Cd2HgS2Se (space group P3m1), +1.6% biaxial strain in the (0001) plane, other dimensions held by DFT-PBE => average nearest-neighbor distance 2.631 Å, smallest first-neighbour distance of cadmium 2.598 Å, longest Cd bond length in the first coordination shell 2.714 Å
cubic ordered K0.5Rb0.5MnF3 (space group Fm-3m, no. 225), (001) biaxial strain, ε∥ = +2.25%, ε⊥ = 0 by DFT-PBE => average nearest-neighbor distance 2.341 Å, smallest first-neighbour distance of fluorine 2.137 Å, longest F bond length in the first coordination shell 2.186 Å
rhombohedral ordered Na0.5Li0.5NbO3 (space group R3, no. 146), (0001) biaxial strain, ε∥ = +2%, ε⊥ = 0 by DFT-PBEsol => average nearest-neighbor distance 1.964 Å, smallest first-neighbour distance of sodium 2.378 Å, longest Na bond length in the first coordination shell 2.530 Å
trigonal ordered AlP0.5As0.5 (space group P3m1, no. 156), uniaxial ε_[0001] = -3%, ε⊥ = 0 by DFT-PBEsol => average nearest-neighbor distance 2.367 Å, smallest first-neighbour distance of aluminum 2.340 Å, longest Al bond length in the first coordination shell 2.422 Å
In2PSb (space group P-4m2), on the lattice of In2AsSb by DFT (LDA) => average nearest-neighbor distance 2.685 Å, average of the 4 shortest interatomic distances from the P site 2.617 Å
Zr2CrSi6 (space group C222), -3.6% biaxial strain in the (100) plane, other dimensions held by DFT-PBE => average nearest-neighbor distance 2.482 Å, smallest first-neighbour distance of zirconium 2.571 Å, longest Zr bond length in the first coordination shell 3.220 Å
trigonal V3Ti3Al2C4 (space group P3m1, no. 156), shear strain of +1.5% between the [0001] and [1-100] directions by DFT-PBE => average nearest-neighbor distance 2.175 Å, smallest first-neighbour distance of aluminum 2.731 Å, longest Al bond length in the first coordination shell 3.008 Å
tetragonal SnHfO4 (space group P-421m, no. 113), fixed SnGeO4 cell by DFT-PBEsol => average nearest-neighbor distance 1.963 Å, average of the 6 shortest interatomic distances from the Hf site 1.996 Å
orthorhombic LaAu (space group Cmcm, no. 63), (001) biaxial strain, ε∥ = +1%, ε⊥ = 0 by DFT-r2SCAN => average nearest-neighbor distance 3.170 Å, smallest first-neighbour distance of lanthanum 3.188 Å, longest La bond length in the first coordination shell 3.274 Å
rhombohedral CdVN2 (space group R-3m, no. 166), fixed MnVN2 cell by DFT-PBE => average nearest-neighbor distance 2.003 Å, average of the 6 shortest interatomic distances from the Cd site 2.195 Å
monoclinic Au7Zn (space group P2/m, no. 10), uniaxial ε_[010] = +1.5%, ε⊥ = 0 by DFT-PBEsol => average nearest-neighbor distance 2.812 Å, smallest first-neighbour distance of zinc 2.756 Å, longest Zn bond length in the first coordination shell 2.964 Å
trigonal VSi2C3 (space group P3m1, no. 156), fixed MoSi2C3 cell by DFT-PBE => average nearest-neighbor distance 1.922 Å, average of the 4 shortest interatomic distances from the V site 1.983 Å
tetragonal Mo9PtTiCu (space group P4mm, no. 99), fixed Mo9PtNiCu cell by DFT-PBEsol => average nearest-neighbor distance 2.680 Å, average of the 12 shortest interatomic distances from the Ti site 2.804 Å
hexagonal VReIr6 (space group P-6m2, no. 187), (10-10) biaxial strain, ε∥ = +1.5%, ε⊥ = 0 by DFT-PBE => average nearest-neighbor distance 2.730 Å, smallest first-neighbour distance of vanadium 2.729 Å, longest V bond length in the first coordination shell 2.788 Å
trigonal Bi5SbSe6 (space group P3m1, no. 156), shear strain of +6.75% between the [1-100] and [0001] directions by PBE+D3(BJ) => average nearest-neighbor distance 2.889 Å, smallest first-neighbour distance of selenium 2.786 Å, longest Se bond length in the first coordination shell 3.105 Å
trigonal Hg6SSe3Te2 (space group P3m1, no. 156), fixed Cd6SSe3Te2 cell by DFT-r2SCAN => average nearest-neighbor distance 2.665 Å, average of the 4 shortest interatomic distances from the Hg site 2.704 Å
NiO, two-dimensional crystal, fixed SnO cell by DFT (LDA) => average nearest-neighbor distance 1.879 Å, height difference Δz between the highest and lowest atoms 0.440 Å, average of the 4 shortest interatomic distances from the Ni site 1.879 Å
trigonal ordered InSe0.75S0.25 (space group P3m1, no. 156) by r²SCAN+D3(BJ) => average nearest-neighbor distance 2.614 Å, a 3.984 Å, c 16.79 Å, average of the 4 shortest interatomic distances from the In site 2.657 Å
Ag5CuSn2 (space group Pm), +2% uniaxial strain along [010], other dimensions held by DFT-r2SCAN => average nearest-neighbor distance 2.885 Å, smallest first-neighbour distance of copper 2.775 Å, longest Cu bond length in the first coordination shell 3.103 Å
4H-Ge (space group P63/mmc), +5.4% shear strain between [1-100] and [11-20] by DFT-PBE => average nearest-neighbor distance 2.476 Å, smallest first-neighbour distance of germanium 2.476 Å, longest Ge bond length in the first coordination shell 2.516 Å
orthorhombic CoCrO4 (space group Cmcm, no. 63), (010) biaxial strain, ε∥ = +2.4%, ε⊥ = 0 by DFT-PBE => average nearest-neighbor distance 1.723 Å, smallest first-neighbour distance of chromium 1.641 Å, longest Cr bond length in the first coordination shell 1.728 Å
orthorhombic Pd6GeSi5 (space group Pmm2, no. 25), fixed Ni6GeSi5 cell by DFT-PBEsol => average nearest-neighbor distance 2.311 Å, average of the 10 shortest interatomic distances from the Pd site 2.498 Å
orthorhombic BiPO4 (space group Cmcm, no. 63), (010) biaxial strain, ε∥ = +2.25%, ε⊥ = 0 by DFT-PBEsol => average nearest-neighbor distance 1.686 Å, smallest first-neighbour distance of bismuth 2.362 Å, longest Bi bond length in the first coordination shell 2.721 Å
TiO2 (space group P3221), on the lattice of GeO2 by DFT-PBE (remark: doubtful) => average nearest-neighbor distance 1.813 Å, average of the 4 shortest interatomic distances from the Ti site 1.817 Å
rhombohedral TaBGe2 (space group R3m, no. 160), fixed VBGe2 cell by DFT-PBEsol => average nearest-neighbor distance 2.311 Å, average of the 3 shortest interatomic distances from the Ta site 2.234 Å
tetragonal ordered SrZr0.5Ti0.5O3 (space group I4/m, no. 87), (100) biaxial strain, ε∥ = +1.5%, ε⊥ = 0 by DFT-PBEsol => average nearest-neighbor distance 2.119 Å, smallest first-neighbour distance of zirconium 2.089 Å, longest Zr bond length in the first coordination shell 2.105 Å
Be2C (space group Fm-3m), -2.25% uniaxial strain along [111], other dimensions held by DFT-r2SCAN => average nearest-neighbor distance 1.827 Å, smallest first-neighbour distance of beryllium 1.827 Å, longest Be bond length in the first coordination shell 1.867 Å
Mn3Fe3Pb2 (space group P-6m2), on the lattice of Mn3Fe3Sn2 by DFT-PBEsol => average nearest-neighbor distance 2.474 Å, average of the 12 shortest interatomic distances from the Pb site 2.711 Å
tetragonal TiWO5 (space group I4mm, no. 107), at 6 gigapascals by DFT (LDA) (remark: doubtful) => average nearest-neighbor distance 1.821 Å
monoclinic Bi4O3S3 (space group P2/m, no. 10), fixed Y4O3S3 cell by DFT-r2SCAN => average nearest-neighbor distance 2.406 Å, average of the 6 shortest interatomic distances from the Bi site 2.583 Å
hexagonal VSiC2 (space group P63mc, no. 186), fixed TaSiC2 cell by DFT-PBEsol => average nearest-neighbor distance 1.966 Å, average of the 4 shortest interatomic distances from the V site 2.020 Å
cubic Cs2TlBiBr6 (space group Fm-3m, no. 225), (001) biaxial strain, ε∥ = -2.4%, ε⊥ = 0 by DFT-PBE => average nearest-neighbor distance 3.138 Å, smallest first-neighbour distance of bromine 2.842 Å, longest Br bond length in the first coordination shell 3.169 Å